DFT results

| Compound | Method | Remark | Result |
|---|---|---|---|
| *Ta(NH₂)Cl₄ → *Ta(HCl)(NH)Cl₃ on ε-TaN(101̄1) (N-terminated) | harmonic transition-state theory on RPBE//rev-vdW-DF2 | the barrier may be far too high, as the path may not begin at the reactant's lowest pose | decadic logarithm of the backward rate coefficient in s⁻¹ at 300 °C 9.8 |
| dissociation of adsorbed Si₂H₆ into adsorbed SiH₃SiH₂ and adsorbed H on the Si-terminated (021) surface of C49-TiSi₂ (indexed with a < c < b) | harmonic transition-state theory on RPBE//rev-vdW-DF2 | - | log10 of the reverse rate constant in s⁻¹ at 300 °C, per site at unit coverages 5.5; log10 of the probability of reaction per surface impingement from the gas at 300 °C -7.6 |